Computed values

| formula | symmetry | functional | result |
|---|---|---|---|
| AcHSe | P6_3/mmc | r²SCAN + SOC | energy separation of the spin-split valence bands 0.00 meV; spin-splitting coefficient αVB 0.00 eV Å; conduction-band spin splitting 0.00 meV; spin-splitting coefficient αCB 0.00 eV Å |
| AuScS2 | R-3m | r²SCAN + SOC | energy separation of the spin-split valence bands 0.00 meV; spin-splitting coefficient αVB 0.00 eV Å; conduction-band spin splitting 0.00 meV; spin-splitting coefficient αCB 0.00 eV Å |
| Sr2LaF7 | P3m1 | r²SCAN + SOC | energy separation of the spin-split valence bands 0.00 meV; conduction-band spin splitting 67 meV |
| ZnK2P2O7 | P4_2/mnm | r²SCAN + SOC | energy separation of the spin-split valence bands 0.00 meV; spin-splitting coefficient αVB 0.00 eV Å; conduction-band spin splitting 0.00 meV; spin-splitting coefficient αCB 0.00 eV Å |